Calculated properties

Crystal, Space group, System, Method, Remark, Result
Sn2HfSiO8, Cmm2, -, LDA, -, hole mass (harmonic mean over directions) 1.674 m_e
TiZrO4, Pmma, +1.5% uniaxial deformation along [010], PBEsol, -, "hole mass (harmonic mean over directions) 1.704 m_e; energy relative to the unstrained cell 1.935 meV/atom; uniaxial stress, positive in tension 3.465 GPa"
Ag5PS4Cl2, Amm2, -, r²SCAN, doubtful, hole mass (harmonic mean over directions) 1.422 m_e
ScGaCu2O4, P-3m1, -, LDA (VWN), doubtful, hole mass (harmonic mean over directions) 1.191 m_e